DFT-PBEsol run on Sc₅Ag₄Cd (P4/mmm, tetragonal) finished: mean atomic volume = 20 Å3/atom